Calculated properties

When an O atom (bonded to 3 In and 1 Zn at 2.07 to 2.27 Å) in amorphous InGaZnO4 (defect-free, quenched sample 8) is calculated with HSE06 on r2SCAN geometries (remark: such values missed their lab check; a learned potential made the glass), the ¹⁷O quadrupole coupling constant (C_Q) is 4.46 MHz.